BiAlS (Pnma) was studied in r2SCAN (remark: doubtful: the result may have an error that comes from the set-up or the analysis), where its reflectance at 589 nm equals 28.37 %.

Within TASK, SnHgPb2S4 (Pmm2) is found to have a reflectance at 589 nm of 38.96 %, an extinction coefficient at 589 nm of 0.925, a refractive index at 193 nm of 1.055 and an extinction coefficient at 193 nm of 1.815.

AlLuZnSe4 (I-4) was studied in HSE06+BSE, where its reflectance at 589 nm equals 20.31 % and its refractive index at 589 nm equals 2.641.

Within PBEsol, MnCo3Fe4B4 (Amm2) is found to have a reflectance at 589 nm of 56.01 %, a refractive index at 589 nm of 3.321, an extinction coefficient at 589 nm of 3.395, a refractive index at 193 nm of 1.515 and an extinction coefficient at 193 nm of 2.053.

In2GaP2As (Immm) (at 20 GPa) was studied in PBEsol, where its reflectance at 589 nm equals 50.45 %, its refractive index at 589 nm equals 5.029, its refractive index at 193 nm equals 1.178 and its extinction coefficient at 193 nm equals 2.570.

Within r2SCAN, ordered Ti3Sc0.5In0.5N (P4/mmm) is found to have a reflectance at 589 nm of 48.01 %, a refractive index at 589 nm of 3.395, a refractive index at 193 nm of 1.414 and an extinction coefficient at 193 nm of 2.360.

Within r2SCAN, Cu2MgCaSb2 (P-3m1) is found to have a reflectance at 589 nm of 48.21 %, a refractive index at 589 nm of 4.807, an extinction coefficient at 589 nm of 1.845, a refractive index at 193 nm of 1.259 and an extinction coefficient at 193 nm of 2.179.

Within PBEsol, PbGe2Si5 (Pmm2) (at 4 GPa) is found to have a reflectance at 589 nm of 46.63 %, a refractive index at 589 nm of 5.083, a refractive index at 193 nm of 0.761 and an extinction coefficient at 193 nm of 2.587.

Within PBEsol, LuInSc2Tl4Se8 (C2/m) (at 1 GPa) is found to have a reflectance at 589 nm of 39.30 %, a refractive index at 589 nm of 4.256, an extinction coefficient at 589 nm of 0.648, a refractive index at 193 nm of 1.039 and an extinction coefficient at 193 nm of 2.051.

Within HSE06+BSE, LuNbO4 (I41/amd) is found to have a reflectance at 589 nm of 11.38 % and a refractive index at 589 nm of 2.018.

Within TASK, Pt2Se3 (Cmcm) is found to have a reflectance at 589 nm of 33.84 %, an extinction coefficient at 589 nm of 1.433, a refractive index at 193 nm of 1.828 and an extinction coefficient at 193 nm of 1.786.

BS (Fmm2) was studied in rev-vdW-DF2, where its reflectance at 589 nm equals 21.38 %, its refractive index at 589 nm equals 2.720, its extinction coefficient at 589 nm equals 0.000, its refractive index at 193 nm equals 3.906 and its extinction coefficient at 193 nm equals 2.997.

Within r2SCAN, RhCoRu6 (Pm-3) is found to have a reflectance at 589 nm of 75.67 %, a refractive index at 589 nm of 2.373, an extinction coefficient at 589 nm of 5.256, a refractive index at 193 nm of 0.729 and an extinction coefficient at 193 nm of 2.509.

GaLu4Mg3 (P4/mmm) was studied in r2SCAN, where its reflectance at 589 nm equals 58.09 %, its refractive index at 589 nm equals 2.282, its extinction coefficient at 589 nm equals 3.318, its refractive index at 193 nm equals 1.371 and its extinction coefficient at 193 nm equals 1.896.

AlAsSiS (P3m1) was studied in HSE06+BSE, where its reflectance at 589 nm equals 26.71 % and its refractive index at 589 nm equals 3.139.

Ag3FeF7 (Cmmm) (+5.4% shear strain between [100] and [001]) was studied in PBEsol, where its reflectance at 589 nm equals 1.841 %, its refractive index at 589 nm equals 1.196, its extinction coefficient at 589 nm equals 0.227, its refractive index at 193 nm equals 1.611 and its extinction coefficient at 193 nm equals 0.482.

ordered Zn0.5Hg0.5S0.25Se0.5Te0.25 (Amm2) was studied in PBEsol, where its reflectance at 589 nm equals 33.99 %, its refractive index at 589 nm equals 3.482, its extinction coefficient at 589 nm equals 1.007, its refractive index at 193 nm equals 2.027 and its extinction coefficient at 193 nm equals 2.140.

Within r2SCAN+rVV10, PdCoAs (F-43m) is found to have a reflectance at 589 nm of 43.08 %, a refractive index at 589 nm of 2.487, an extinction coefficient at 589 nm of 2.306, a refractive index at 193 nm of 1.736 and an extinction coefficient at 193 nm of 1.298.

In2Au3Pd3 (Pmmm) was studied in TPSS, where its reflectance at 589 nm equals 59.71 %, its refractive index at 589 nm equals 2.425, its extinction coefficient at 589 nm equals 3.514, its refractive index at 193 nm equals 1.443 and its extinction coefficient at 193 nm equals 1.783.

Within r2SCAN, PbW3 (Pm-3n) (+1% biaxial strain in the (111) plane) is found to have a reflectance at 589 nm of 54.92 %, a refractive index at 589 nm of 4.556, an extinction coefficient at 589 nm of 3.092, a refractive index at 193 nm of 1.892 and an extinction coefficient at 193 nm of 2.337.

Within PBEsol, Ga2NiP3 (Cm) is found to have a reflectance at 589 nm of 47.48 %, a refractive index at 589 nm of 1.331, an extinction coefficient at 589 nm of 2.169, a refractive index at 193 nm of 1.430 and an extinction coefficient at 193 nm of 2.427.

GaIn5P3Sb3 (Pmm2) was studied in r2SCAN, where its reflectance at 589 nm equals 36.97 %, its refractive index at 589 nm equals 3.908, its refractive index at 193 nm equals 1.010 and its extinction coefficient at 193 nm equals 2.277.

AlGa3NP3 (R3m) was studied in PBEsol, where its reflectance at 589 nm equals 30.55 %, its refractive index at 589 nm equals 3.449, its extinction coefficient at 589 nm equals 0.265, its refractive index at 193 nm equals 1.527 and its extinction coefficient at 193 nm equals 2.723.

ThCuPO (P4/nmm) (+1% biaxial strain in the (110) plane) was studied in PBEsol, where its reflectance at 589 nm equals 43.74 %, its refractive index at 589 nm equals 4.397, its extinction coefficient at 589 nm equals 1.461, its refractive index at 193 nm equals 2.392 and its extinction coefficient at 193 nm equals 2.275.

Within MS2, Ta2NbWCo8 (P-4m2) is found to have a reflectance at 589 nm of 62.80 %, a refractive index at 589 nm of 2.820, an extinction coefficient at 589 nm of 3.966, a refractive index at 193 nm of 1.220 and an extinction coefficient at 193 nm of 2.503.

Within rMS-RPBEl, CoN (F-43m) is found to have a reflectance at 589 nm of 66.91 %, a refractive index at 589 nm of 2.540, an extinction coefficient at 589 nm of 4.263, a refractive index at 193 nm of 1.262 and an extinction coefficient at 193 nm of 1.656.

Within rev-vdW-DF2, Al6NbTi (Cmme) (at 8 GPa) is found to have a reflectance at 589 nm of 51.64 %, an extinction coefficient at 589 nm of 2.672, a refractive index at 193 nm of 1.186 and an extinction coefficient at 193 nm of 3.318.

NiCoCu6 (P-6m2) was studied in MGGAC, where its reflectance at 589 nm equals 64.11 %, its refractive index at 589 nm equals 2.203, its extinction coefficient at 589 nm equals 3.781, its refractive index at 193 nm equals 0.989 and its extinction coefficient at 193 nm equals 1.761.

Within PBEsol, Nb6AlGa (Amm2) is found to have a reflectance at 589 nm of 59.43 %, a refractive index at 589 nm of 3.624, an extinction coefficient at 589 nm of 3.788, a refractive index at 193 nm of 1.446 and an extinction coefficient at 193 nm of 2.435.

Within MN15-L, TaHf5SiC3 (P3m1) is found to have a reflectance at 589 nm of 53.16 %, a refractive index at 589 nm of 3.347, an extinction coefficient at 589 nm of 3.112, a refractive index at 193 nm of 1.630 and an extinction coefficient at 193 nm of 1.897.

Within r2SCAN, CoNi3Ge2 (P4mm) is found to have a reflectance at 589 nm of 54.39 %, a refractive index at 589 nm of 3.386, an extinction coefficient at 589 nm of 3.234, a refractive index at 193 nm of 1.412 and an extinction coefficient at 193 nm of 2.110.

SnSiAs2 (I-42d) was studied in rMS-RPBEl, where its reflectance at 589 nm equals 58.21 %, its refractive index at 589 nm equals 4.026, its extinction coefficient at 589 nm equals 3.644, its refractive index at 193 nm equals 0.953 and its extinction coefficient at 193 nm equals 2.265.